Simulation summary

With PBEsol, we obtain for Al0.67Sc0.33N:Y (16.7 cat%), layered hexagonal structure with the layers fixed flat (pinned to the wurtzite polymorph's (0001) surface mesh, biaxial in-plane strain of -1%, cation disorder from a single Al24Sc16Y8N48 SQS) (remark: not checked against measurements) a film energy relative to the wurtzite-type film of 177.8 meV per formula unit.
With r2SCAN+rVV10, we obtain for layered hexagonal (held flat) AlN with Ca on 8.33% of the cation sites and Ti on 8.33% of the cation sites (clamped to the wurtzite phase's (0001) plane at -1% biaxial strain, one quasi-random Al40Ca4Ti4N48 cell) (remark: not checked against measurements) a film energy relative to the wurtzite-type film of 442.8 meV per formula unit.
With r²SCAN, we obtain for Mg-Ti co-doped h-BN-like GaN (16.7% Mg, 16.7% Ti of cation sites), constrained to be planar (pinned to the wurtzite polymorph's (0001) surface mesh, biaxial in-plane strain of +2%, cation disorder from a single Ga32Mg8Ti8N48 SQS) (remark: not checked against measurements) a film energy relative to the wurtzite-type film of 273.7 meV per formula unit.
Calculations on ZnO:Cd (8.33 cat%), layered hexagonal structure with the layers fixed flat (pinned to the wurtzite polymorph's (0001) surface mesh, biaxial in-plane strain of 0%, cation disorder from a single Zn44Cd4O48 SQS) with HSE06 on r2SCAN+rVV10 geometries (remark: not checked against measurements) yield a film energy relative to the wurtzite-type film of 291.0 meV per formula unit.
Calculations on Mg-Ti co-doped h-BN-like AlN (16.7% Mg, 16.7% Ti of cation sites), constrained to be planar (pinned to the wurtzite polymorph's (0001) surface mesh, biaxial in-plane strain of 0%, cation disorder from a single Al32Mg8Ti8N48 SQS) with r²SCAN (remark: not checked against measurements) yield a film energy relative to the wurtzite-type film of 261.7 meV per formula unit.
Calculations on layered hexagonal (held flat) GaN with Gd on 33.3% of the cation sites (clamped to the wurtzite phase's (0001) plane at +1% biaxial strain, one quasi-random Ga32Gd16N48 cell) with HSE06 on r2SCAN+rVV10 geometries (remark: not checked against measurements) yield a film energy relative to the wurtzite-type film of 320.2 meV per formula unit.
With r2SCAN+rVV10, we obtain for ZnO:Cd (25 cat%), layered hexagonal structure with the layers fixed flat (pinned to the wurtzite polymorph's (0001) surface mesh, biaxial in-plane strain of 0%, cation disorder from a single Zn36Cd12O48 SQS) (remark: not checked against measurements) a film energy relative to the wurtzite-type film of 217.2 meV per formula unit.
With PBEsol, we obtain for Mg-Zr co-doped h-BN-like AlN (16.7% Mg, 16.7% Zr of cation sites), constrained to be planar (pinned to the wurtzite polymorph's (0001) surface mesh, biaxial in-plane strain of 0%, cation disorder from a single Al32Mg8Zr8N48 SQS) (remark: not checked against measurements) a film energy relative to the wurtzite-type film of 218.3 meV per formula unit.
Calculations on Mg-Hf co-doped h-BN-like AlN (16.7% Mg, 16.7% Hf of cation sites), constrained to be planar (pinned to the wurtzite polymorph's (0001) surface mesh, biaxial in-plane strain of +3%, cation disorder from a single Al32Mg8Hf8N48 SQS) with PBEsol (remark: not checked against measurements) yield a film energy relative to the wurtzite-type film of 59.2 meV per formula unit.
Calculations on layered-hexagonal AlN (constrained flat) with O at a 6.25% anion-site fraction and cation vacancies at a 2.08% cation-site fraction for charge balance (clamped to the wurtzite phase's (0001) plane at -3% biaxial strain, Al47N45O3 cell) with r²SCAN (remark: not checked against measurements) yield a film energy relative to the wurtzite-type film of 655.1 meV per formula unit.
Calculations on ZnO:Be (8.33 cat%), layered hexagonal structure with the layers fixed flat (pinned to the wurtzite polymorph's (0001) surface mesh, biaxial in-plane strain of -2%, cation disorder from a single Zn44Be4O48 SQS) with LDA (remark: not checked against measurements) yield a film energy relative to the wurtzite-type film of 341.8 meV per formula unit.